Simulation summary

Task: estimate the HSE06 result for B$_{4}$InN$_{5}$ in Imm2, No. 44.
Answer: computed minimum direct band gap 3.617 eV and reciprocal of the direction-averaged inverse hole effective mass 0.983 m_0

Q: What does PBEsol give for Na$_{6}$OTe$_{2}$ in Fm$\bar{3}$m, No. 225 (remark: doubtful)?
A: The reciprocal of the direction-averaged inverse hole effective mass is 1.375 m_0.